Within r2SCAN, Sbᵢ diffusion in HfSiO₄ [I4₁/amd] (path: the lowest for long-range travel along one line, charge +3) (remark: not checked against measurements) is found to have an activation energy for migration of 1.82 eV.

Within PBEsol, diffusion of the interstitial B along the coincidence interface of tetragonal WSi2(110) with Ti-terminated TiN(111) (lattices matched 4:9 by surface cells, in-plane rotation 0.2°, TiN lattice strained to fit by 1.2% and 0.4%) (remark: the same calculation in r2SCAN missed its lab check; an idealized interface) is found to have a diffusion barrier along [1̄11] of 2.42 eV, a migration energy in the plane, orthogonal to [1̄11] of 2.42 eV, a minimum migration barrier over directions, relative to the bulk value of 0.88 eV and a migration barrier in the easiest direction minus the bulk's, plus the segregation energy of -1.25 eV.

Within r2SCAN, vacancy-assisted lithium migration in Nb₄N₃ [I4/mmm] (replacing niobium, with a niobium-site vacancy as its partner) (remark: not checked against measurements; activation energies built on it missed their lab check) is found to have an in-plane migration barrier, (001) plane of 3.58 eV, an upper limit on the migration energy for diffusion in all three dimensions of 4.29 eV and a highest saddle-point energy for solute jumps, relative to the most stable solute–vacancy pair of 1.53 eV.

Within PBEsol, the Ni adatom on Ni/Si-terminated δ-Ni2Si(011) (non-reconstructed surface, lowest-γ termination) (remark: the same calculation in r2SCAN missed its lab check on pure metals' adatoms; a lower path may exist; may depend on the cell's size; may not be converged with the cell's size; this ideal face wouldn't be stable in equilibrium) is found to have a diffusion barrier E_m along [100] of 1.35 eV.

Pd migration by the vacancy mechanism in Ru2Al3 [I4/mmm] (starting from Pd on Al's site and a vacancy of Al, whose lowest pair has Pd moved to Ru's site) was studied in r2SCAN (remark: not checked against measurements; an upper bound; activation energies built on it missed their lab check), where its in-plane migration barrier, (001) plane equals 1.44 eV, its upper limit on the migration energy for diffusion in all three dimensions equals 3.05 eV and its highest saddle-point energy for solute jumps, relative to the most stable solute–vacancy pair equals 0.51 eV.

Within PBEsol on r2SCAN geometries, vacancy-assisted rhodium migration in NbB₂ [P6/mmm] (replacing niobium, with a niobium-site vacancy as its partner) (remark: not checked against measurements; activation energies built on it missed their lab check) is found to have an in-plane migration barrier, (001) plane of 4.88 eV, an upper limit on the migration energy for diffusion in all three dimensions of 8.18 eV and a highest saddle-point energy for solute jumps, relative to the most stable solute–vacancy pair of 1.62 eV.

Vacancy-assisted molybdenum migration in W [Pm3̄n] (replacing tungsten, with a tungsten-site vacancy as its partner) was studied in PBEsol on r2SCAN geometries (remark: not checked against measurements), where its diffusion barrier along [100] equals 2.71 eV, its upper limit on the migration energy for diffusion in all three dimensions equals 2.79 eV, its highest saddle-point energy for solute jumps, relative to the most stable solute–vacancy pair equals 1.76 eV and its impurity–vacancy binding energy (positive if attractive) equals -0.03 eV.

Heᵢ diffusion in cubic BAs [F4̄3m] (path: the lowest for long-range travel, charge 0) was studied in r2SCAN (remark: not checked against measurements), where its activation energy for migration equals 1.27 eV, its ΔV_m (> 0 if the migration barrier rises under compression) equals 2.2 Å³, its slope of migration energy vs. tensile biaxial strain in the (001) plane equals -30 meV/%, its minimum strain derivative of the migration barrier over orientations, uniaxial stress along [110] (tensile strain positive) equals -49 meV/% and its max. dE_m/dε over orientations (uniaxial stress ∥ [110], tensile ε > 0) equals 19 meV/%.

Within r2SCAN, vacancy-assisted tantalum migration in RhAl [Pm3̄m] (replacing aluminum, with an aluminum-site vacancy as its partner) (remark: not checked against measurements; activation energies built on it missed their lab check) is found to have a migration barrier in all three dimensions of 3.48 eV and a highest saddle-point energy for solute jumps, relative to the most stable solute–vacancy pair of 3.48 eV.

Within r2SCAN, germanium-vacancy-assisted migration of germanium-site zirconium in argutite (GeO₂) (path: the lowest for long-range travel along one line, charge -4) (remark: not checked against measurements) is found to have an activation energy for migration of 3.24 eV.

Within RPBE, the Si monovacancy on the Si termination of ThSi₂-type LaSi₂(001) (non-reconstructed surface, lowest-γ termination) (remark: the same calculation in r2SCAN missed its lab check on pure metals' adatoms; its lowest form is 2 × Si vacancy plus Si adatom; uses lower magnetic states in which it wasn't relaxed; this ideal face wouldn't be stable in equilibrium) is found to have a migration energy along the slower of two perpendicular surface directions of 1.16 eV, a migration barrier counted from the lowest metastable state on its path (along the slower of two perpendicular surface axes) of 0.90 eV, a hopping barrier in the faster of two perpendicular in-plane directions of 1.16 eV and a migration barrier counted from the lowest metastable state on its path (along the faster of two perpendicular surface axes) of 0.90 eV.

diffusion of the pair of substitutional Al and a vacancy on Si sites along the (110) twin boundary in MnP-type NiSi was studied in PBEsol (remark: not checked against measurements), where its diffusion barrier along [001] equals 1.83 eV, its diffusion barrier along [11̄0] equals 1.83 eV, its minimum migration barrier over directions, relative to the bulk value equals 0.30 eV and its migration barrier in the easiest direction minus the bulk's, plus the segregation energy equals -0.69 eV.

Within RPBE on r2SCAN geometries, vacancy-assisted vanadium migration in TaN [P6̄2m] (replacing tantalum, with a tantalum-site vacancy as its partner) (remark: not checked against measurements; activation energies built on it missed their lab check) is found to have an in-plane migration barrier, (001) plane of 3.76 eV, an upper limit on the migration energy for diffusion in all three dimensions of 4.56 eV and a highest saddle-point energy for solute jumps, relative to the most stable solute–vacancy pair of 2.50 eV.

Within RPBE, diffusion of the Sc vacancy along the coincidence interface of Al3Sc(111) with N-terminated wurtzite AlN(000-1) (lattices matched 4:13 by surface cells, in-plane rotation 13.9°, AlN lattice strained to fit by 3.2% and 3.2%) (remark: the same calculation in r2SCAN missed its lab check; an idealized interface) is found to have a diffusion barrier along [101̄] of 2.42 eV, a diffusion barrier along [1̄21̄] of 2.66 eV, a minimum migration barrier over directions, relative to the bulk value of -0.81 eV and a migration barrier in the easiest direction minus the bulk's, plus the segregation energy of -1.50 eV.

Liᵢ diffusion in ZrSi₂ [Cmcm] (c < a < b setting) was studied in r2SCAN (remark: not checked against measurements), where its in-plane migration barrier, (010) plane equals 2.01 eV, its upper limit on the migration energy for diffusion in all three dimensions equals 3.93 eV and its transition-state solution energy of Li, highest saddle, vs. elemental bulk Li equals 2.85 eV.

Within RPBE on r2SCAN geometries, Pt migration by the vacancy mechanism in CoSi2 [Fm-3m] (starting from Pt on Si's site and a vacancy of Si, whose lowest pair has Pt moved to Co's site) (remark: not checked against measurements; a structure wasn't relaxed in its final electronic state; an upper bound; activation energies built on it missed their lab check) is found to have a migration barrier in all three dimensions of 1.85 eV and a highest saddle-point energy for solute jumps, relative to the most stable solute–vacancy pair of 1.74 eV.

Vacancy-assisted lithium migration in HfC [Fm3̄m] (replacing hafnium, with a hafnium-site vacancy as its partner) was studied in r2SCAN (remark: not checked against measurements; activation energies built on it missed their lab check), where its migration barrier in all three dimensions equals 4.71 eV and its highest saddle-point energy for solute jumps, relative to the most stable solute–vacancy pair equals 1.79 eV.

diffusion of the O vacancy along the (01-12) twin boundary in corundum Al2O3 (charge state 0) was studied in DD-PBE0 (remark: the same calculation in r2SCAN missed its lab check; not relaxed in its magnetic state), where its diffusion barrier along [011̄1̄] equals 3.66 eV, its minimum migration barrier over directions, relative to the bulk value equals -1.27 eV and its migration barrier in the easiest direction minus the bulk's, plus the segregation energy equals -1.39 eV.

Gaᵢ diffusion in ZrN [Fm3̄m] was studied in PBEsol on r2SCAN geometries (remark: not checked against measurements), where its migration barrier in all three dimensions equals 2.76 eV, its transition-state solution energy of Ga, highest saddle, vs. elemental bulk Ga equals 11.01 eV, its relative energy of the true interstitial configuration, referenced to the most stable configuration with the atom on a host site equals 1.77 eV and its diffusion barrier between interstitial sites, excluding paths that rest on a host atom's site equals 0.99 eV.

Titanium-vacancy-assisted migration of titanium-site manganese in osbornite (TiN) (path: the lowest for long-range travel) was studied in RPBE (remark: not checked against measurements), where its activation energy for migration equals 2.94 eV.

diffusion of the pair of substitutional Cl and a vacancy on Ni sites along the Σ7 (321)[-111] symmetric tilt grain boundary in CsCl-type NiAl was studied in RPBE (remark: not checked against measurements; a path might leave an antisite behind), where its diffusion barrier along [1̄11] equals 1.89 eV, its diffusion barrier along [14̄5] equals 2.15 eV, its minimum migration barrier over directions, relative to the bulk value equals -0.69 eV and its migration barrier in the easiest direction minus the bulk's, plus the segregation energy equals -2.29 eV.

Within PBEsol on r2SCAN geometries, scandium diffusion via vacancies in ScAl [Pm3̄m] (self-diffusion) (remark: not checked against measurements; the whole cell distorts, so it may depend on the cell's size; an upper bound; activation energies built on it missed their lab check) is found to have a migration barrier in all three dimensions of 1.56 eV.

Within optB86b-vdW on r2SCAN geometries, vacancy-assisted molybdenum migration in Ti₃SiC₂ [P6₃/mmc] (replacing silicon, with a silicon-site vacancy as its partner) (remark: not checked against measurements; activation energies built on it missed their lab check) is found to have an in-plane migration barrier, (001) plane of 0.90 eV and a highest saddle-point energy for solute jumps, relative to the most stable solute–vacancy pair of 0.90 eV.

Inᵢ diffusion in zircon (ZrSiO₄) (path: the lowest for long-range travel along one line, charge +1) was studied in HSE06 (remark: not checked against measurements), where its activation energy for migration equals 0.20 eV, its ΔV_m (> 0 if the migration barrier rises under compression) equals 0.4 Å³, its slope of migration energy vs. tensile biaxial strain in the (001) plane equals -5 meV/% and its slope of the hopping barrier versus tensile strain for uniaxial loading along [100] equals -2 meV/%.